Calculated properties

DFT (r2SCAN) gives orthorhombic ThTc<sub>2</sub>B<sub>2</sub> [#70] (remark: the magnetic order is undecided) a magnetic moment per atom of 0.10 μ_B/atom.

DFT (r2SCAN) predicts that the orthorhombic LaPd<sub>2</sub>Ga (001) surface [#62] has a surface energy γ of 1.15 J/m².